Calculations on a Ga atom (neighbours O at 1.82, 1.87 and 1.90 Å; nearest metal Ga at 2.99 Å; 2.2 Å from the defect) with the most spin in its sphere at interstitial H (charge 0; as a hydroxyl; nearest metals Ga at 2.2 Å, Ga at 2.6 Å, Ga at 2.7 Å, Ga at 2.7 Å and Ga at 2.7 Å) in glassy Ga2O3 with HSE06 on r²SCAN geometries (remark: not checked against measurements; a learned potential made the glass; this method's Ga and In couplings were 30 to 70% too small in two measured radicals; the isotropic part lacks core polarization; this form is never the stable one in HSE06) yield an isotropic ⁶⁹Ga hyperfine interaction A_iso of 3325 MHz, a gallium-69 principal hyperfine value of least magnitude of 3232 MHz, a principal ⁶⁹Ga hyperfine coupling constant of intermediate magnitude of 3234 MHz and a ⁶⁹Ga hyperfine principal value (largest in magnitude) of 3508 MHz.
Calculations on a Ga atom (neighbours O at 1.86, 1.92 and 1.94 Å; nearest metal Ga at 3.09 Å; 1.55 Å from the defect) with the most spin in its sphere at an O vacancy (charge +1; the missing O was bonded to 1 In and 2 Ga; nearest metals Ga at 1.5 Å, Ga at 2.5 Å, In at 2.6 Å, In at 3.4 Å and Ga at 3.6 Å) in indium gallium oxide (amorphous, 1 In per 5 Ga) with HSE06 on r²SCAN geometries (remark: not checked against measurements; a learned potential made the glass; this method's Ga and In couplings were 30 to 70% too small in two measured radicals; the isotropic part lacks core polarization; this form is never the stable one in HSE06) yield an isotropic ⁶⁹Ga hyperfine interaction A_iso of 3359 MHz, a gallium-69 principal hyperfine value of least magnitude of 3286 MHz, a principal ⁶⁹Ga hyperfine coupling constant of intermediate magnitude of 3287 MHz and a ⁶⁹Ga hyperfine principal value (largest in magnitude) of 3503 MHz.
With HSE06 on r²SCAN geometries, we obtain for a Ga atom (neighbours O at 1.82, 1.84, 1.86 and 1.86 Å; nearest metal In at 2.95 Å; 3.3 Å from the defect) at an O vacancy holding one H (charge 0; as H on metal; the missing O was bonded to 2 In and 1 Ga; nearest metals Ga at 1.6 Å, In at 2.3 Å, In at 3.2 Å, Ga at 3.3 Å and In at 3.6 Å) in a-InGaZnO4 (low density, 4.75 g/cc) (remark: not checked against measurements; a learned potential made the glass; this method's Ga and In couplings were 30 to 70% too small in two measured radicals; the isotropic part lacks core polarization; this form is never the stable one in HSE06) an isotropic ⁶⁹Ga hyperfine interaction A_iso of 76.4 MHz, a gallium-69 principal hyperfine value of least magnitude of 71.2 MHz, a principal ⁶⁹Ga hyperfine coupling constant of intermediate magnitude of 71.5 MHz and a ⁶⁹Ga hyperfine principal value (largest in magnitude) of 86.4 MHz.
Calculations on a Ga atom (neighbours O at 1.86, 1.92, 1.95, 1.99 and 2.02 Å; nearest metal Ga at 2.83 Å; 2.03 Å from the defect) at an O vacancy (charge +1; the missing O was bonded to 3 Ga; nearest metals Ga at 1.7 Å, Ga at 2.0 Å, Ga at 2.1 Å, Ga at 2.8 Å and Ga at 3.4 Å) in a-InGaZnO (In:Ga:Zn = 1:4:1) with HSE06 on r²SCAN geometries (remark: not checked against measurements; a learned potential made the glass; this method's Ga and In couplings were 30 to 70% too small in two measured radicals; the isotropic part lacks core polarization; this form is never the stable one in HSE06) yield an isotropic ⁶⁹Ga hyperfine interaction A_iso of 82.0 MHz, a gallium-69 principal hyperfine value of least magnitude of 73.0 MHz, a principal ⁶⁹Ga hyperfine coupling constant of intermediate magnitude of 74.0 MHz and a ⁶⁹Ga hyperfine principal value (largest in magnitude) of 100 MHz.
Calculations on a Ga atom (neighbours O at 1.79, 1.79 and 1.83 Å; nearest metal In at 2.90 Å; 2.42 Å from the defect) at an O vacancy (charge +1; the missing O was bonded to 2 Ga and 1 Zn; nearest metals Zn at 2.0 Å, Ga at 2.3 Å, Ga at 2.4 Å, Ga at 3.0 Å and In at 3.4 Å) in a-InGaZnO (In:Ga:Zn = 1:3:2) with LAK on r²SCAN geometries (remark: not checked against measurements; a learned potential made the glass; the isotropic part lacks core polarization; this form is never the stable one in HSE06) yield an isotropic ⁶⁹Ga hyperfine interaction A_iso of 792 MHz, a gallium-69 principal hyperfine value of least magnitude of 738 MHz, a principal ⁶⁹Ga hyperfine coupling constant of intermediate magnitude of 743 MHz and a ⁶⁹Ga hyperfine principal value (largest in magnitude) of 895 MHz.
With r²SCAN, we obtain for a Ga atom (neighbours O at 1.80, 1.84, 1.84 and 1.88 Å; nearest metal Ga at 2.95 Å; 2.62 Å from the defect) at interstitial H (charge 0; as H on metal; nearest metals Ga at 2.1 Å, Ga at 2.5 Å, In at 2.5 Å, Ga at 2.6 Å and Ga at 3.1 Å) in indium gallium oxide (amorphous, 1 In per 2 Ga) (remark: a learned potential made the glass; this method's Ga and In couplings were 30 to 70% too small in two measured radicals; the isotropic part lacks core polarization; this form is never the stable one in HSE06) an isotropic ⁶⁹Ga hyperfine interaction A_iso of -21.0 MHz, a gallium-69 principal hyperfine value of least magnitude of -20.5 MHz, a principal ⁶⁹Ga hyperfine coupling constant of intermediate magnitude of -21.2 MHz and a ⁶⁹Ga hyperfine principal value (largest in magnitude) of -21.4 MHz.
Calculations on a Ga atom (neighbours O at 1.85, 1.85 and 1.95 Å; nearest metal Ga at 3.12 Å; 1.79 Å from the defect) with the most spin in its sphere at an O vacancy (charge +1; the missing O was bonded to 2 Ga and 1 Zn; nearest metals Ga at 1.8 Å, Zn at 2.4 Å, Ga at 3.0 Å, Ga at 3.1 Å and Ga at 3.2 Å) in amorphous Ga-Zn oxide (Ga:Zn = 2:1) with LAK on r²SCAN geometries (remark: not checked against measurements; a learned potential made the glass; the isotropic part lacks core polarization; this form is never the stable one in HSE06) yield an isotropic ⁶⁹Ga hyperfine interaction A_iso of 3433 MHz, a gallium-69 principal hyperfine value of least magnitude of 3349 MHz, a principal ⁶⁹Ga hyperfine coupling constant of intermediate magnitude of 3349 MHz and a ⁶⁹Ga hyperfine principal value (largest in magnitude) of 3601 MHz.
Calculations on a Ga atom (neighbours O at 1.84, 1.85, 1.87 and 1.87 Å; nearest metal Zn at 2.80 Å; 5.1 Å from the defect) at an O vacancy (charge +1; the missing O was bonded to 3 Ga; nearest metals Ga at 2.0 Å, Ga at 2.4 Å, Ga at 2.5 Å, Ga at 3.1 Å and Zn at 3.5 Å) in gallium zinc oxide (amorphous, 5 Ga per 1 Zn) with HSE06 on r²SCAN geometries (remark: not checked against measurements; a learned potential made the glass; this method's Ga and In couplings were 30 to 70% too small in two measured radicals; the isotropic part lacks core polarization; this form is never the stable one in HSE06) yield an isotropic ⁶⁹Ga hyperfine interaction A_iso of 96.0 MHz, a gallium-69 principal hyperfine value of least magnitude of 93.0 MHz, a principal ⁶⁹Ga hyperfine coupling constant of intermediate magnitude of 93.0 MHz and a ⁶⁹Ga hyperfine principal value (largest in magnitude) of 103 MHz.
Calculations on a Ga atom (neighbours O at 1.83, 1.86 and 1.90 Å; nearest metal Zn at 2.94 Å; 1.75 Å from the defect) with the most spin in its sphere at an O vacancy (charge +1; the missing O was bonded to 1 Ga and 3 Zn; nearest metals Ga at 1.7 Å, Zn at 1.8 Å, Zn at 2.6 Å, Zn at 2.6 Å and Zn at 3.5 Å) in gallium zinc oxide (amorphous, 1 Ga per 2 Zn) with HSE06 on r²SCAN geometries (remark: not checked against measurements; a learned potential made the glass; this method's Ga and In couplings were 30 to 70% too small in two measured radicals; the isotropic part lacks core polarization; this form is never the stable one in HSE06) yield an isotropic ⁶⁹Ga hyperfine interaction A_iso of 1821 MHz, a gallium-69 principal hyperfine value of least magnitude of 1749 MHz, a principal ⁶⁹Ga hyperfine coupling constant of intermediate magnitude of 1750 MHz and a ⁶⁹Ga hyperfine principal value (largest in magnitude) of 1965 MHz.
Calculations on a Ga atom (neighbours O at 1.82, 1.83, 1.88 and 1.91 Å; nearest metal Zn at 3.03 Å; 4.11 Å from the defect) at an O vacancy holding one H (charge 0; as H on metal; the missing O was bonded to 1 Ga and 3 Zn; nearest metals Zn at 2.0 Å, Zn at 2.0 Å, Ga at 2.0 Å, Zn at 2.1 Å and Zn at 3.6 Å) in amorphous Ga-Zn oxide (Ga:Zn = 1:1) with HSE06 on r²SCAN geometries (remark: not checked against measurements; a learned potential made the glass; this method's Ga and In couplings were 30 to 70% too small in two measured radicals; the isotropic part lacks core polarization; this form is never the stable one in HSE06) yield an isotropic ⁶⁹Ga hyperfine interaction A_iso of 61.8 MHz, a gallium-69 principal hyperfine value of least magnitude of 57.2 MHz, a principal ⁶⁹Ga hyperfine coupling constant of intermediate magnitude of 57.7 MHz and a ⁶⁹Ga hyperfine principal value (largest in magnitude) of 70.6 MHz.
With HSE06 on r²SCAN geometries, we obtain for a Ga atom (neighbours O at 1.86, 1.87 and 1.87 Å; nearest metal Ga at 2.80 Å; 1.91 Å from the defect) with the most spin in its sphere at an O vacancy (charge +1; the missing O was bonded to 1 In and 2 Ga; nearest metals Ga at 1.9 Å, Ga at 2.0 Å, In at 2.5 Å, In at 2.9 Å and Ga at 3.2 Å) in indium gallium oxide (amorphous, 1 In per 1 Ga) (remark: not checked against measurements; a learned potential made the glass; it may ionize in a larger cell; this method's Ga and In couplings were 30 to 70% too small in two measured radicals; the isotropic part lacks core polarization; this form is never the stable one in HSE06) an isotropic ⁶⁹Ga hyperfine interaction A_iso of 1367 MHz, a gallium-69 principal hyperfine value of least magnitude of 1305 MHz, a principal ⁶⁹Ga hyperfine coupling constant of intermediate magnitude of 1312 MHz and a ⁶⁹Ga hyperfine principal value (largest in magnitude) of 1484 MHz.
Calculations on a Ga atom (neighbours O at 1.83, 1.86 and 1.86 Å; nearest metal In at 2.98 Å; 1.68 Å from the defect) at an O vacancy (charge +1; the missing O was bonded to 1 In and 2 Ga; nearest metals Ga at 1.7 Å, In at 1.8 Å, Ga at 2.8 Å, Zn at 3.3 Å and Ga at 3.4 Å) in a-InGaZnO (In:Ga:Zn = 1:2:1) with r²SCAN (remark: not checked against measurements; a learned potential made the glass; this method's Ga and In couplings were 30 to 70% too small in two measured radicals; the isotropic part lacks core polarization; this form is never the stable one in HSE06) yield an isotropic ⁶⁹Ga hyperfine interaction A_iso of 1164 MHz, a gallium-69 principal hyperfine value of least magnitude of 1108 MHz, a principal ⁶⁹Ga hyperfine coupling constant of intermediate magnitude of 1110 MHz and a ⁶⁹Ga hyperfine principal value (largest in magnitude) of 1274 MHz.
Calculations on a Ga atom (neighbours O at 1.82, 1.84 and 1.88 Å; nearest metal Ga at 2.72 Å; 2.82 Å from the defect) with the most spin in its sphere at an O vacancy holding one H (charge 0; as H on metal; the missing O was bonded to 1 Ga and 3 Zn; nearest metals Ga at 1.8 Å, Zn at 1.9 Å, Zn at 2.4 Å, Zn at 2.7 Å and Ga at 2.9 Å) in a-InGaZnO (In:Ga:Zn = 1:3:6) with LAK on r²SCAN geometries (remark: not checked against measurements; a learned potential made the glass; it may ionize in a larger cell; the isotropic part lacks core polarization; this form is never the stable one in HSE06) yield an isotropic ⁶⁹Ga hyperfine interaction A_iso of 1350 MHz, a gallium-69 principal hyperfine value of least magnitude of 1296 MHz, a principal ⁶⁹Ga hyperfine coupling constant of intermediate magnitude of 1300 MHz and a ⁶⁹Ga hyperfine principal value (largest in magnitude) of 1455 MHz.
With HSE06 on r²SCAN geometries, we obtain for a Ga atom (neighbours O at 1.83 and 1.83 Å; H at 1.76 Å; nearest metal Zn at 2.81 Å; 1.76 Å from the defect) with the most spin in its sphere at an O vacancy holding one H (charge 0; as H on metal; the missing O was bonded to 2 In and 1 Ga; nearest metals Ga at 1.9 Å, In at 2.0 Å, In at 2.3 Å, Ga at 3.3 Å and Zn at 3.4 Å) in amorphous In-Ga-Zn oxide (In:Ga:Zn = 3:2:1) (remark: not checked against measurements; a learned potential made the glass; it may ionize in a larger cell; this method's Ga and In couplings were 30 to 70% too small in two measured radicals; the isotropic part lacks core polarization; this form is never the stable one in HSE06) an isotropic ⁶⁹Ga hyperfine interaction A_iso of 3152 MHz, a gallium-69 principal hyperfine value of least magnitude of 3072 MHz, a principal ⁶⁹Ga hyperfine coupling constant of intermediate magnitude of 3078 MHz and a ⁶⁹Ga hyperfine principal value (largest in magnitude) of 3306 MHz.